First-principles data

gas-phase ion-pair formation e⁻ + SiCl3(OSiMe3) → SiCl3⁻ + OSiMe3⁺ (rearranged) + e⁻; ωB97M-V//ωB97X-D3(BJ) (remark: not checked against measurements); thermodynamic threshold (T = 0 K) 8.84 eV
polar orthorhombic (Pca21) Hf0.5Zr0.5O2 with Al on 6.25% of the cation sites and compensating vacancies on 1.56% of the O sites, epitaxially strained to the (111) plane of the polar phase at 0% biaxial strain, in its own lowest-energy orientation, single Hf15Zr15Al2O63 SQS; HSE06 on r2SCAN+rVV10 geometries (remark: not checked against measurements); computed band gap (counting any defect levels) 5.18 eV
2×1-reconstructed Si(100) surface with each dimer atom capped by a single hydrogen atom, reaction Si-H* + AlMe2Cl → Si-AlMeCl* + CH4 (ligand exchange on a hydrogen-ended surface), simulation box cross-sectional area: 1.18 nm2; r2SCAN+rVV10 (remark: not checked against measurements); adsorption energy prior to reaction (negative values indicate binding) -0.58 eV; ΔE_rxn (separated reactants → separated products) -0.62 eV; energy of the adsorbed products relative to the separated reactants, prior to desorption -0.83 eV; energy required to desorb the gaseous product 0.21 eV
HZO (HfZrO4) (P21), Ti_Zr center, ordered compound, μ_i set to the pure elements; rev-vdW-DF2 with HSE06 band edges (remark: not checked against measurements); defect formation energy at mid-gap 1.64 eV; favoured charge state with the Fermi energy at the middle of the band gap 0.00 e
HF2⁻-induced splitting of SiH(GeH3)2-GeH3 (SiGe model cluster) at its Si–Ge bond under aqueous conditions, with 3 extra explicit water molecules and 1 M etchant, via an associative route; PBE0-D3(BJ)/SMD//B3LYP-D4 (remark: this method missed its lab check; rough, as its top isn't a saddle; ωB97M-V's barriers for Ge and SiGe are far above those from measured etch rates); overall free-energy barrier ΔG‡ (25 °C, largest climb from the reactants or any earlier minimum) 104.1 kJ/mol; log₁₀(k_TST/s⁻¹) per bond (25 °C, [etchant] = 1 M) -5.4
hydroxylated α-Al2O3(0001), with 15.3 bridging OH per nm², N atom (in C9H24HfN3; bonded to 2 C and Hf; one of 3 alike) of the adsorbed product of the step O-H* + Hf(NEtMe)4 → O-Hf(NEtMe)3* + HNEtMe, coverage 0.73 per nm²; r2SCAN on r2SCAN+rVV10 geometries (remark: the product may have lower forms); ground-state QTAIM charge of N -1.26 e; final-state partial charge on N from Bader analysis, including the charge of the core hole -1.20 e; ΔN_Bader of the adsorbate (core-hole state minus ground state, overestimates charge transfer) 0.14; full span of initial-state N 1s XPS shifts within the set of like atoms (highest − lowest) 0.26 eV
non-polar orthorhombic (Pbcn) HfO2 with Al on 6.25% of the cation sites, compensating vacancies on 1.56% of the O sites and uncompensated vacancies on 1.56% of the O sites, stress-free, one quasi-random Hf30Al2O62 cell; r2SCAN (remark: not checked against measurements); energy relative to the polar orthorhombic Pca2_1 phase 36.0 meV per formula unit
a-HfO2 slab with 6.7 surface OH per nm², reaction C4H12NOSi* + H2O → C4H13NOSi + OH* at a full inhibitor layer of bis(dimethylamino)dimethylsilane (bound by SiMe2(NMe2)2 + H* → SiC4H12N* + C2H7N; 1.7 per nm²), 1.19 nm² periodic slab, gas held at 10 Pa; transition-state theory on HSE06-D3(BJ)//r2SCAN+rVV10 (remark: r2SCAN+rVV10 missed its lab check on layers' densities and losses; one patch of a glass that a learned potential made); base-10 logarithm of the per-site net rate in s⁻¹ at 150 °C, assuming no competing reactions -5.9; base-10 logarithm of the per-site net rate in s⁻¹ at 250 °C, assuming no competing reactions -3.4; base-10 logarithm of the per-site net rate in s⁻¹ at 350 °C, assuming no competing reactions -1.7; base-10 logarithm of the per-site net rate in s⁻¹ at 450 °C, assuming no competing reactions -0.5
SiO2 on the {0001} faces of 4H-SiC, Si atom (bonded to 4 O at 1.57 to 1.76 Å; 2.6 Å from the defect's centre; 5.4 Å into the amorphous SiO2 from the interface at the C face (000-1) of 4H-SiC) at an O vacancy (charge +2; 3.8 Å into the amorphous SiO2 from the interface at the C face (000-1) of 4H-SiC) in a stack; HSE06 ΔSCF (remark: atoms' shifts narrowly missed their lab check; one small model of the interface; atoms move off their sites; the frozen core made Si's shifts 12% too large in test molecules); ΔBE (Si 2p, same atom, with defect minus without) 1.96 eV
an isolated pair of neutral O and Si atoms, lowest electronic state found, head-on collision, by centre-of-mass energy; scalar-relativistic MP2 (remark: not checked against measurements); closest-approach distance at 1 eV 1.130 Å; closest-approach distance at 3 eV 1.105 Å; closest-approach distance at 10 eV 1.037 Å; closest-approach distance at 30 eV 0.923 Å; closest-approach distance at 100 eV 0.728 Å; closest-approach distance at 300 eV 0.4988 Å
gas-phase ion-pair formation e⁻ + MoMeCl4 → MoMeCl3⁺ + Cl⁻ + e⁻; ωB97M-V//ωB97X-D3(BJ) (remark: not checked against measurements); thermodynamic threshold (T = 0 K) 6.95 eV
amorphous oxide with a metal composition of In:Ga:Zn = 2:1:1, In atom (bonded to 5 O; 2.66 Å from the defect) at interstitial H (charge -1; as a hydroxyl; nearest metals In at 2.5 Å, In at 2.7 Å, Zn at 2.7 Å, In at 2.8 Å and Ga at 3.0 Å); r2SCAN (remark: not checked against measurements; a learned potential made the glass; metals trap two of the electrons, and in HSE06 such forms are almost never as stable as charge +1; includes a lasting rearrangement of the glass; without the cell's charged background, about 0.2 eV higher per unit of positive charge; with the core hole its sign may differ); In 1s binding energy shift without final-state effects, relative to the In average in the defect-free film 0.62 eV; initial-state chemical shift of the In 1s XPS binding energy from the same atom's defect-free value 0.28 eV